Computed values

CuTiGe [P-62m] was studied in DFT-r2SCAN, where its net magnetic moment μ equals 0.0 Bohr magnetons per atom.
Mn2CuZn12 [Pmmm] was studied in DFT-r2SCAN, where its net magnetic moment μ equals 0.0 Bohr magnetons per atom.